Within r2SCAN-D4//PBE0-D3(BJ), the gas-phase reaction ScCl2(NiPr2) → ScCl2 + NiPr2 (remark: not checked against measurements) is found to have a bond dissociation enthalpy at 298 K of 367.1 kJ/mol.
the gas-phase reaction AlH2Br → AlHBr + H was studied in PBE0-D3(BJ) (remark: not checked against measurements), where its bond dissociation enthalpy at 298 K equals 327.4 kJ/mol and its reaction entropy ΔS_r (298 K, 1 bar) equals 120 J/(mol K).
Within ωB97M-V//PBE0-D3(BJ), the gas-phase reaction SiMe3(CF3) → SiMe2(CF3) + Me is found to have a bond dissociation enthalpy at 298 K of 401.5 kJ/mol, a reaction Gibbs energy, Δ_rG, at T = 298 K and p = 1 bar of 350 kJ/mol, a reaction Gibbs energy, Δ_rG, at T = 500 K and p = 1 bar of 314 kJ/mol and a reaction Gibbs energy, Δ_rG, at T = 700 K and p = 1 bar of 279 kJ/mol.
Within CCSD(T)//PBE0-D3(BJ), the gas-phase reaction MnCp(CO)2(PMe3) → MnCp(CO)2 + PMe3 (remark: a ground state's spin is unsure) is found to have a bond dissociation enthalpy at 298 K of 241.4 kJ/mol.
the gas-phase reaction AlMe2F → AlMe2 + F was studied in ωB97M(2)//PBE0-D3(BJ) (remark: not checked against measurements), where its bond dissociation enthalpy at 298 K equals 668.8 kJ/mol.
Within ωB97M-V//PBE0-D3(BJ), the gas-phase reaction Mo(OiPr)6 → Mo(OiPr)5 + OiPr (remark: not checked against measurements) is found to have a bond dissociation enthalpy at 298 K of 203.6 kJ/mol, a reaction Gibbs energy, Δ_rG, at T = 298 K and p = 1 bar of 139 kJ/mol, a reaction Gibbs energy, Δ_rG, at T = 500 K and p = 1 bar of 93 kJ/mol and a reaction Gibbs energy, Δ_rG, at T = 700 K and p = 1 bar of 49 kJ/mol.
the gas-phase reaction Mo(NtBu)2(StBu)2 → Mo(NtBu)2(StBu) + StBu was studied in PBE0-D3(BJ) (remark: not checked against measurements), where its bond dissociation enthalpy at 298 K equals 335.7 kJ/mol and its reaction entropy ΔS_r (298 K, 1 bar) equals 212 J/(mol K).
the gas-phase reaction InBr3(NCMe) → InBr3 + MeCN (NCMe: acetonitrile) was studied in CCSD(T)//PBE0-D3(BJ), where its bond dissociation enthalpy at 298 K equals 79.7 kJ/mol.
Within PBE0-D3(BJ), the gas-phase reaction B(nPr)Cl2 → BCl2 + nPr (remark: not checked against measurements) is found to have a bond dissociation enthalpy at 298 K of 417.3 kJ/mol and a reaction entropy ΔS_r (298 K, 1 bar) of 189 J/(mol K).
Within CCSD(T)//PBE0-D3(BJ), the gas-phase reaction GeMe2(NH2)2 → GeMe(NH2)2 + Me is found to have a bond dissociation enthalpy at 298 K of 330.6 kJ/mol.
Within PBE0-D3(BJ), the gas-phase reaction Pt(guan)2 → Pt(guan) + guan (guan: N,N'-diisopropyl-2-dimethylamidoguanidinato) (remark: not checked against measurements) is found to have a bond dissociation enthalpy at 298 K of 451.0 kJ/mol and a reaction entropy ΔS_r (298 K, 1 bar) of 253 J/(mol K).
the gas-phase reaction GeCl2(NH3) → GeCl2 + NH3 was studied in PBE0-D3(BJ) (remark: not checked against measurements), where its bond dissociation enthalpy at 298 K equals 87.9 kJ/mol and its reaction entropy ΔS_r (298 K, 1 bar) equals 133 J/(mol K).
the gas-phase reaction PbEt3 → PbEt2 + Et was studied in CCSD(T)//PBE0-D3(BJ), where its bond dissociation enthalpy at 298 K equals 88.8 kJ/mol.
Within r2SCAN-D4//PBE0-D3(BJ), the gas-phase reaction Ga(tfac) → Ga + tfac (tfac: trifluoroacetylacetonato) (remark: not checked against measurements) is found to have a bond dissociation enthalpy at 298 K of 426.6 kJ/mol.
the gas-phase reaction Li(iPr-amd) → Li + iPr-amd (iPr-amd: N,N'-diisopropylacetamidinato) was studied in ωB97M(2)//PBE0-D3(BJ) (remark: not checked against measurements), where its bond dissociation enthalpy at 298 K equals 369.4 kJ/mol.
Within ωB97M-V//PBE0-D3(BJ), the gas-phase reaction SeClBr → SeCl + Br is found to have a bond dissociation enthalpy at 298 K of 188.1 kJ/mol, a reaction Gibbs energy, Δ_rG, at T = 298 K and p = 1 bar of 156 kJ/mol, a reaction Gibbs energy, Δ_rG, at T = 500 K and p = 1 bar of 134 kJ/mol and a reaction Gibbs energy, Δ_rG, at T = 700 K and p = 1 bar of 111 kJ/mol.
Within PBE0-D3(BJ), the gas-phase reaction Mg(OAc)2 → Mg(OAc) + OAc (remark: not checked against measurements) is found to have a bond dissociation enthalpy at 298 K of 512.4 kJ/mol and a reaction entropy ΔS_r (298 K, 1 bar) of 202 J/(mol K).
the gas-phase reaction Cr(CO)5(OH2) → Cr(CO)5 + H2O was studied in CCSD(T)//PBE0-D3(BJ) (remark: a structure keeps a stray imaginary mode), where its bond dissociation enthalpy at 298 K equals 78.0 kJ/mol.
the gas-phase reaction Se(iPr)2 → Se(iPr) + iPr was studied in PBE0-D3(BJ), where its bond dissociation enthalpy at 298 K equals 253.9 kJ/mol and its reaction entropy ΔS_r (298 K, 1 bar) equals 204 J/(mol K).
Within PBE0-D3(BJ), the gas-phase reaction TiCl4(C2H4) → TiCl4 + C2H4 (remark: not checked against measurements; a ligand is only loosely held) is found to have a bond dissociation enthalpy at 298 K of 7.2 kJ/mol and a reaction entropy ΔS_r (298 K, 1 bar) of 101 J/(mol K).
Within ωB97M-V//PBE0-D3(BJ) in PySCF, the gas-phase reaction CH3I → CH2I + H is found to have a bond dissociation enthalpy at 298 K of 423.1 kJ/mol.
Within CCSD(T)//PBE0-D3(BJ), the gas-phase reaction PdCp2 → PdCp + Cp (remark: not checked against measurements; a ground state's spin is unsure; a structure keeps a stray imaginary mode) is found to have a bond dissociation enthalpy at 298 K of 265.0 kJ/mol.
the gas-phase reaction TiCl3(hfac) → TiCl3 + hfac (hfac: hexafluoroacetylacetonato) was studied in ωB97M-V//PBE0-D3(BJ) (remark: not checked against measurements; unsure, as CCSD(T) disagrees), where its bond dissociation enthalpy at 298 K equals 338.5 kJ/mol, its reaction Gibbs energy, Δ_rG, at T = 298 K and p = 1 bar equals 275 kJ/mol, its reaction Gibbs energy, Δ_rG, at T = 500 K and p = 1 bar equals 230 kJ/mol and its reaction Gibbs energy, Δ_rG, at T = 700 K and p = 1 bar equals 186 kJ/mol.
the gas-phase reaction ZnMe(OAc) → ZnMe + OAc was studied in ωB97M(2)//PBE0-D3(BJ) (remark: not checked against measurements), where its bond dissociation enthalpy at 298 K equals 448.8 kJ/mol.
Within ωB97M(2)//PBE0-D3(BJ), the gas-phase reaction WO2Et2 → WO2Et + Et is found to have a bond dissociation enthalpy at 298 K of 315.7 kJ/mol.
Within ωB97M-V//PBE0-D3(BJ), the gas-phase reaction ZrF4(AsH3) → ZrF4 + AsH3 (remark: not checked against measurements) is found to have a bond dissociation enthalpy at 298 K of 27.5 kJ/mol, a reaction Gibbs energy, Δ_rG, at T = 298 K and p = 1 bar of -9 kJ/mol, a reaction Gibbs energy, Δ_rG, at T = 500 K and p = 1 bar of -36 kJ/mol and a reaction Gibbs energy, Δ_rG, at T = 700 K and p = 1 bar of -63 kJ/mol.
the gas-phase reaction MnI3 → MnI2 + I was studied in r2SCAN-D4//PBE0-D3(BJ), where its bond dissociation enthalpy at 298 K equals 103.7 kJ/mol.
Within PBE0-D3(BJ), the gas-phase reaction GeH(NMe2)3 → Ge(NMe2)3 + H is found to have a bond dissociation enthalpy at 298 K of 318.6 kJ/mol and a reaction entropy ΔS_r (298 K, 1 bar) of 116 J/(mol K).
Within r2SCAN-D4//PBE0-D3(BJ), the gas-phase reaction WCl5(NMe2) → WCl5 + NMe2 (remark: not checked against measurements; spin-orbit coupling is treated only roughly) is found to have a bond dissociation enthalpy at 298 K of 210.4 kJ/mol.
Within ωB97M-V//PBE0-D3(BJ), the gas-phase reaction AsCl2(SH) → AsCl2 + SH (remark: not checked against measurements) is found to have a bond dissociation enthalpy at 298 K of 240.9 kJ/mol, a reaction Gibbs energy, Δ_rG, at T = 298 K and p = 1 bar of 199 kJ/mol, a reaction Gibbs energy, Δ_rG, at T = 500 K and p = 1 bar of 170 kJ/mol and a reaction Gibbs energy, Δ_rG, at T = 700 K and p = 1 bar of 141 kJ/mol.
Within ωB97M-V//PBE0-D3(BJ), the gas-phase reaction Zr(NMe2)3(acac) → Zr(NMe2)3 + acac (acac: acetylacetonato) (remark: not checked against measurements) is found to have a bond dissociation enthalpy at 298 K of 511.8 kJ/mol, a reaction Gibbs energy, Δ_rG, at T = 298 K and p = 1 bar of 446 kJ/mol, a reaction Gibbs energy, Δ_rG, at T = 500 K and p = 1 bar of 402 kJ/mol and a reaction Gibbs energy, Δ_rG, at T = 700 K and p = 1 bar of 358 kJ/mol.
the gas-phase reaction TeHMe → TeMe + H was studied in ωB97M(2)//PBE0-D3(BJ) (remark: spin-orbit coupling is treated only roughly), where its bond dissociation enthalpy at 298 K equals 268.1 kJ/mol.